Computed values

At the DFT-HSE06 level, Na3LiSr2O4 [Cm, No. 8] (remark: doubtful: it includes the strain energy of another functional's geometry) shows a ΔH_mix relative to Na2SrO2 (P-3m1) and Li2SrO2 (P-3m1) of 21.89 meV/atom.